Simulation summary

La2Pt3AuSb4 in P-4m2 by DFT (r2SCAN) => average interband ε₂ between 800 and 2500 nm 34
Ti5NbC5 in C2/m by DFT (r2SCAN) => average interband ε₂ between 800 and 2500 nm 27
Ag1 Sb2 Sr1 in Pnma by r2SCAN+rVV10 => average interband ε₂ between 800 and 2500 nm 23
Cu1 Pd2 in P63/mmc by DFT (r2SCAN) => average interband ε₂ between 800 and 2500 nm 46
Fe5 Ti3 in P4/mmm by DFT (r2SCAN) => average interband ε₂ between 800 and 2500 nm 35
V2Mn3Si in Cmmm by DFT (r2SCAN) => average interband ε₂ between 800 and 2500 nm 25
Dy1 Ru1 Si1 in Pnma by DFT (r2SCAN) => average interband ε₂ between 800 and 2500 nm 27
IrZn4 in C2/c by DFT (r2SCAN) => average interband ε₂ between 800 and 2500 nm 34
La2AgAuSi2 in P-6m2 by DFT (r2SCAN) => average interband ε₂ between 800 and 2500 nm 25
Ba2 Ge1 In2 in C2/m by DFT (r2SCAN) => average interband ε₂ between 800 and 2500 nm 17
Mg1 Nb1 Pd4 in C2/m by DFT (r2SCAN) => average interband ε₂ between 800 and 2500 nm 40
Cu1 Pt2 Rh1 in I4/mmm by DFT (r2SCAN) => average interband ε₂ between 800 and 2500 nm 71